Computed values

* La1 Lu3 O6 (R3, no. 146), constrained to the LaY3O6 lattice: GGA-PBEsol min. optical phonon freq. at Γ (imag. as negative) 96.99 cm⁻¹, average electronic part of the relative permittivity 4.440, directionally averaged long-wavelength refractive index 2.107, optical birefringence (extraordinary minus ordinary) -0.061
* V4MoAl (P4/mmm): HSE min. optical phonon freq. at Γ (imag. as negative) 87.96 cm⁻¹
* tricalcium silicate (Ca3SiO5) (P-43m, no. 215): rigid-ion Morse (force field) min. optical phonon freq. at Γ (imag. as negative) 128.9 cm⁻¹
* Ge5 Se5 Sn1 Te1 (P3m1, no. 156): PET-OMAD-S (machine-learned potential) min. optical phonon freq. at Γ (imag. as negative) 33.49 cm⁻¹
* Hf1 In2 Mg1 O6 (R3, no. 146), -4.5% strain along the [11-20] axis, no transverse cell relaxation: r²SCAN min. optical phonon freq. at Γ (imag. as negative) 128.8 cm⁻¹
* ordered Mg0.8Zn0.2O (R-3m, no. 166): PET-OMAD-S (machine-learned potential) min. optical phonon freq. at Γ (imag. as negative) 113.4 cm⁻¹, lattice thermal conductivity at 300 K, averaged over x, y and z 12.04 W/(m·K), lattice thermal conductivity κ⊥ (normal to c) at 300 K 14.64 W/(m·K), lattice thermal conductivity κL along c at 300 K 6.836 W/(m·K), orientation-averaged phonon thermal conductivity at 300 K for isotopically pure material 12.67 W/(m·K)
* Bi1 F6 Rh1 (R-3, no. 148): GGA-PBEsol min. optical phonon freq. at Γ (imag. as negative) 117.3 cm⁻¹, average electronic part of the relative permittivity 3.813, directionally averaged long-wavelength refractive index 1.953
* Ba1 Si1 Sr1 (F-43m, no. 216): PET-OMat-S (machine-learned potential) min. optical phonon freq. at Γ (imag. as negative) 96.66 cm⁻¹
* Al2 Ga1 Si1 Sr1 (I4mm, no. 107): r²SCAN min. optical phonon freq. at Γ (imag. as negative) 106.3 cm⁻¹
* D022 vanadium trialuminide (I4/mmm, no. 139), uniaxially strained by -0.8% along [100]: HSE min. optical phonon freq. at Γ (imag. as negative) 228.1 cm⁻¹
* Au4 Ti1 (I4/m, no. 87), under biaxial strain of +2.4% in the (110) plane, other dimensions fixed: EAM (force field) min. optical phonon freq. at Γ (imag. as negative) 60.88 cm⁻¹
* NbMoS3Se (P3m1), +0.75% uniaxial strain along [11-20]: rVV10 min. optical phonon freq. at Γ (imag. as negative) 23.14 cm⁻¹